rhombohedral Li2Ag3 (R-3m); DFT (r2SCAN); bulk resistivity at room temperature 5.2 uOhm cm
hexagonal Zr6MoSb2 (P-62m); DFT (PBEsol); bulk resistivity at room temperature 98.2 uOhm cm
epsilon-nickel nitride; DFT (PBEsol); bulk resistivity at room temperature 26.1 uOhm cm; vs experiment: Ni3N (hexagonal, P6322): resistivity 75 μΩ cm
L12 LuAl3; DFT (r2SCAN); bulk resistivity at room temperature 7.0 uOhm cm
tetragonal GaHf2SbTe2 (P-4m2); DFT (r2SCAN); bulk resistivity at room temperature 42.3 uOhm cm
orthorhombic CaZr2N3 (Immm); DFT (PBEsol); bulk resistivity at room temperature 22.7 uOhm cm
trigonal Y2NH2 (P-3m1); DFT (PBEsol); bulk resistivity at room temperature 25.7 uOhm cm
Sc3As2S (I4/mmm); DFT (r2SCAN); bulk resistivity at room temperature 18.9 uOhm cm
tetragonal Th3Ti2N6 (I4/mmm); DFT (PBEsol); bulk resistivity at room temperature 78.5 uOhm cm
CuSe2 (Pa-3); DFT (r2SCAN); bulk resistivity at room temperature 54.6 uOhm cm
tetragonal Ti2MnB2 (P4/mbm); DFT (r2SCAN); bulk resistivity at room temperature 17.0 uOhm cm
half-Heusler MgNiSb; DFT (PBEsol); bulk resistivity at room temperature 8.1 uOhm cm
rhombohedral KPd3HgSe2 (R-3m); DFT (PBEsol); bulk resistivity at room temperature 10.7 uOhm cm
tetragonal LaIr2B2C (I4/mmm); DFT (r2SCAN); bulk resistivity at room temperature 16.4 uOhm cm
tetragonal RbNa2 (P4/nmm); DFT (r2SCAN); bulk resistivity at room temperature 19.5 uOhm cm
tetragonal RhHg2 (P4/mmm); DFT (PBEsol); bulk resistivity at room temperature 5.1 uOhm cm
NiAs-type IrSn; DFT (r2SCAN); bulk resistivity at room temperature 9.8 uOhm cm
RaSn3 (P63/mmc); DFT (r2SCAN); bulk resistivity at room temperature 51.6 uOhm cm
hexagonal SrPd3Be2 (P6/mmm); DFT (PBEsol); bulk resistivity at room temperature 9.0 uOhm cm
trigonal Li4TiB4 (P-3m1); DFT (PBEsol); bulk resistivity at room temperature 12.7 uOhm cm
tetragonal NbGeSb (P4/nmm); DFT (r2SCAN); bulk resistivity at room temperature 38.3 uOhm cm
tetragonal ordered Hf0.5Ti0.5Ga (P4/mmm); DFT (PBEsol); bulk resistivity at room temperature 19.9 uOhm cm
rhombohedral NaTi3N4 (R-3m); DFT (PBEsol); bulk resistivity at room temperature 209.3 uOhm cm
orthorhombic ScPd3Ag (Cmmm); DFT (r2SCAN); bulk resistivity at room temperature 6.8 uOhm cm